Simulation summary

r2SCAN meta-GGA predicts that YIn2Sn (#123) has a shear elastic modulus of 22 GPa and a modulus of elasticity in tension of 59 GPa. r2SCAN+rVV10 predicts that Ge2Te3 (P-31m) has a B0 of 17 GPa.